crystal  symmetry  case  theory  remark  result
gaseous SbMe2(NHMe)  -  name: dimethyl(methylamido)antimony  ωB97M-V without VV10//ωB97X-D3(BJ)  not checked against measurements  mean static electronic polarizability volume α′ 13.6 Å^3
dissociative attachment of a free electron to an isolated SiI molecule to form Si⁻ and I  -  -  B2GP-PLYP-D3(BJ)//ωB97X-D3(BJ)  not checked against measurements  thermochemical threshold at 0 K 1.77 eV
the reaction MoCl4* + SiCl3* → MoCl3* + SiCl4* on Si-terminated hexagonal MoSi2(10-11)  -  -  rev-vdW-DF2  this method puts whole depositions too far uphill; the surface itself rearranges  reaction energy for separately adsorbed reactants and products -0.24 eV
the gas-phase dissociative ionization e⁻ + AlCl2Br → AlClBr⁺ + Cl + 2 e⁻  -  -  B2GP-PLYP-D3(BJ)//ωB97X-D3(BJ)  not checked against measurements  thermochemical threshold at 0 K 12.51 eV
tungsten disilicide (WSi₂)  I4/mmm, No. 139  Taᵢ migration  PBEsol on r2SCAN geometries  not checked against measurements  migration barrier within the (001) plane 1.82 eV; upper bound on the 3D migration barrier 3.73 eV; E_int − E_min, with E_int for the true interstitial and E_min for the lowest-energy form, on a host site 0.51 eV; interstitial migration energy E_m along a path that never takes a substitutional site 1.47 eV
Ca/Ti co-substituted wurtzite AlN with cation-site fractions of 4.17% Ca and 4.17% Ti  -  stress-free, one quasi-random Al44Ca2Ti2N48 cell, single domain  HSE06 hybrid DFT  not checked against measurements  piezoelectric stress coefficient e33 1.63 C/m2; piezoelectric stress coefficient e31 -0.58 C/m2; piezoelectric stress coefficient e15 -0.31 C/m2; effective thin-film piezoelectric coefficient e31,f -1.15 C/m2
near-interface O vacancy with 2 N substituted for 2 O beside it, for amorphous Al₂O₃ on amorphous InGaZnO₄  -  1.2 Å into the amorphous Al2O3 from interface 1  HSE06 hybrid DFT  one site in one model; the glass itself may hold the carrier; the defect moves or rebonds away from this site; includes a wider rearrangement of the stack; an unsure charge correction; this method missed its lab check  ε(+4/+3) − E_VBM, a-InGaZnO₄ 0.90 eV
amorphous InGaZnO4 (cooled at 3 K/ps)  -  O atom (bonded to 1 In, 1 Ga and 2 Zn; 3.71 Å from the defect) at an O vacancy holding one H (charge -1; as H on metal; the missing O was bonded to 1 In, 1 Ga and 2 Zn; nearest metals Zn at 1.6 Å, Zn at 1.9 Å, Ga at 2.2 Å, In at 2.6 Å and Ga at 3.0 Å)  r2SCAN meta-GGA  such values missed their lab check; a learned potential made the glass; metals trap two of the electrons, and in HSE06 such forms are almost never as stable as charge +1  C_Q(¹⁷O) -3.96 MHz; asymmetry parameter η of the electric field gradient tensor 0.51